First-principles data

Calculations on ordered Na₀.₅Li₀.₅AgIn₂S₄ (C2) (under biaxial strain of +4.5% in the (001) plane, other dimensions fixed) with r2SCAN yield an average electron effective mass of 0.21 m_e.